At the r2SCAN level, fluorite-type EuCl2 shows a volume of 27.9 Å³ per atom.